First-principles data

As substituting for Si (site 2 of 2) in Ge5Si (R3) (1 in 4) was studied in PET-OMAD-S (machine-learned potential), where its substitution energy equals 0.39 eV.
Hf substituting for Y in YRu2Si2 (I4/mmm) (1 in 5) was studied in r2SCAN, where its substitution energy equals 1.10 eV.